Calculated properties

| compound | symmetry | system | functional | remark | result |
|---|---|---|---|---|---|
| trigonal BiIn2NiPd (11-20) | P3m1 | 6.7 Å film | GGA-PBEsol | - | workfunction 4.31 eV |
| tetragonal RhTa5 (110) | P4/mmm | 4.6 Å film | GGA-PBEsol | - | near-Fermi-level density of states (DOS, window half-width ≈ 0.2 eV) 1.351 states/eV per atom |
| Al5AsSb4 | Imm2 | - | MACE-MPA-0 (machine-learned potential) | - | volume per atom 28.5 Å³/atom |
| tetragonal Ag4NiSc5 (110) | P4/mmm | 9.3 Å film | GGA-PBEsol | - | near-Fermi-level density of states (DOS, window half-width ≈ 0.2 eV) 0.984 states/eV per atom |
| orthorhombic Ni6Ti5Mg | Immm | - | GGA-PBEsol | - | ΔE_f -0.36 eV atom⁻¹ |
| Sc4BBrCl4 | C2/m | neutral B-on-Cl antisite (4-fold site), 30-atom cell, from the pure elements | GGA-PBEsol | - | ΔE_f 5.28 eV |
| Ti4NbC3N2 | R-3m | neutral C-on-N antisite, 40-atom cell, from the pure elements | GGA-PBEsol | - | ΔE_f 1.95 eV |
| tetragonal Zr2HfCN2 | I4/mmm | P substituting for C (P(C)), 1 in 5 | HSE | - | near-Fermi-level density of states (DOS, window half-width ≈ 0.4 eV) 0.239 states/eV per atom |
| Mn7CdO12 | Im-3 | neutral O vacancy, 40-atom cell | SOGGA | - | near-Fermi-level density of states (DOS, window half-width ≈ 0.4 eV) 0.320 states/eV per atom; spin polarization ratio near the Fermi energy 15.49 %; cell spin magnetic moment 53.9 μB; maximum atom-resolved spin moment 3.995 μB |
| monoclinic Mg3SSe2 | Cc | - | HSE | - | volume per atom 25.0 Å³/atom |
| trigonal Ag7Au2 | P-31m | - | MS-B86bl | - | volume per atom 17.1 Å³/atom |
| rhombohedral MoWTa2O11 | R3m | 2D slab, 1 layer | HLE17 | - | CBM effective mass 0.68 mₑ |
| hexagonal CuHf6As2 (10-10) | P-62m | 19.0 Å film | r2SCAN+SOC | - | workfunction 3.88 eV |
| cubic Al2Ti6N | Fm-3m | vanadium substituting for Ti, 1 in 24 | HSE | doubtful: the cells may differ in a second way, such as a distortion that only some of them made, so their differences needn't come from the stated change | near-Fermi-level density of states (DOS, window half-width ≈ 0.4 eV) 0.613 states/eV per atom |
| orthorhombic PbTi2Ba3O9 | Amm2 | - | LDA | - | calculated maximum gap around the Fermi energy 0.763 eV; calculated HOMO-LUMO gap 0.763 eV |
| orthorhombic MgCa2PAs (010) | Cmc2_1 | 7.9 Å film | PET-MAD-S 1.6+D3(BJ) (machine-learned potential) | - | specific surface energy 1.10 J m-2 |